HAlO2, sheet, -1.2% uniaxial strain in its plane, at right angles to a shortest lattice vector; HSEsol (remark: doubtful: the run may have ended in a false, metastable or unconverged electronic or spin state); calculated VBM–CBM gap 5.78 eV